Calculated properties

Compound & Symmetry & Method & Remark & Formation energy [eV/atom] \\
\hline
Ca$_4$La$_4$IrRu & I4/mmm & HSE & - & -0.26 \\
Ti2WCu6 & P6/mmm & HSE & doubtful: it includes the strain energy of another functional's geometry & 0.10 \\
NaAgLiRhH6 & F-43m & DFT-LDA & - & -0.31 \\
Ti2ZrNi & P4/mmm & r²SCAN & - & -0.15 \\
CaMgTe$_2$ & R$\bar{3}$m & r²SCAN & - & -1.44 \\
Hf$_2$NbSb & P4/mmm & TPSS & - & -0.37 \\
HfTi$_2$Fe$_6$Sn$_3$ & Immm & HSE & - & 0.17 \\
In2AlAs3 & P3m1 & PBEsol+D3(BJ) & - & -0.21 \\
MgScCuP$_2$ & P3m1 & HSE & doubtful: it includes the strain energy of another functional's geometry & -0.97 \\
Y$_3$Mg$_2$In & P4/mmm & r²SCAN & - & -0.32 \\
CsAg3Se2 & P-3m1 & r²SCAN & - & -0.53 \\
CsK$_3$Au$_2$Sb$_2$ & Pm & SevenNet-l3i5 (machine-learned potential) & doubtful: it relaxed to a cell whose proportions differ from the given one's by over 8% & -0.54 \\
Sc3GeO & Pm-3m & GGA-PBEsol & - & -1.62 \\
Ta$_2$HfW$_5$ & P$\bar{4}$m2 & rev-vdW-DF2 & - & -0.01 \\
Ga$_5$AlP$_2$Sb$_4$ & P3m1 & HSE & - & -0.27 \\
FeAuNi & I4mm & SCAN+rVV10 & - & -0.02 \\
SbInS$_3$ & P2$_1$/m & GGA-PBEsol & - & -0.44 \\
D019 Ti$_3$In & P6$_3$/mmc & PET-OMat-S (machine-learned potential) & - & -0.14 \\
K$_2$ScH$_5$ & P4/mmm & RPA@r2SCAN & - & -0.33 \\
ZrTi$_2$S$_3$Se$_3$ & P3m1 & r²SCAN & doubtful: it includes the strain energy of another functional's geometry & -1.44 \\
YAuS$_2$ & P2/m & vdW-DF-cx & doubtful: it includes the strain energy of another functional's geometry & -1.31 \\
W$_2$GaC & R3m & DFT-LDA & doubtful: it includes the strain energy of another functional's geometry & 0.03 \\
Zn3CdAs4P4 & P1 & r²SCAN & - & -0.16 \\
Ta$_3$NbAs$_4$ & C2 & r2SCAN+rVV10 & doubtful: it includes the strain energy of another functional's geometry & -0.68 \\